Computed values

With transition-state theory on ωB97M-V//r2SCAN+rVV10, we obtain for the reaction [C6H4N3]* + Ru(tmm)(CO)3 → [C6H4N3]Ru(tmm)(CO)2* + CO (Ru(tmm)(CO)3 = tricarbonyl(trimethylenemethane)ruthenium) at a full inhibitor layer of benzotriazole (bound by benzotriazole + OH* → C6H4N3* + H2O; 2.1 per nm²), less one molecule per cell, on amorphous SiO2 with 4.1 OH per nm² (1.45 nm² cell, gas at 10 Pa) (remark: not checked against measurements; a lower path may exist; an unconfirmed saddle; one patch of a glass that a learned potential made; the reference layer relaxed to a lower form; the slab has a lower form; with estimated vibrations) a log10[k(250 °C)/s⁻¹] for the adsorbed precursor state reacting of -6.1.